DFT results

## loss of F⁻ from GeHFCl2 on gas-phase electron attachment to leave neutral GeHCl2
B2GP-PLYP-D3(BJ)//ωB97X-D3(BJ) results
remark: not checked against measurements
thermochemical reaction threshold ΔE(0 K): 1.92 eV

## gas-phase dissociative electron attachment e⁻ + Ir(acac)(chd) → Ir(acac)⁻ + chd, acac: acetylacetonato, chd: 1,3-cyclohexadiene
ωB97M-V//ωB97X-D3(BJ) results
remark: not checked against measurements; a ground state's spin is unsure
thermochemical reaction threshold ΔE(0 K): 3.49 eV